Task: estimate the r²SCAN result for tetragonal AgFe4Zr5 in P4/mmm, #123.
Answer: largest spin moment within a sphere 1.71 μB

Task: estimate the r²SCAN result for K2Pd(CN)4 in P21/c.
Answer: mean Bader basin volume (K) 21.5 Å³, mean Bader basin volume (Pd) 21.4 Å³, mean Bader basin volume (C) 12.5 Å³ and mean Bader basin volume (N) 24.2 Å³